Calculated properties

Q: What does r²SCAN give for the (100) surface of La4SnSe3 (I4/mmm) (6.1 Å film)?
A: The mean distance to the nearest neighbour is 3.050 Å, the distance between the film's outermost nuclei is 3.668 Å and the shortest distance between two atoms is 3.006 Å.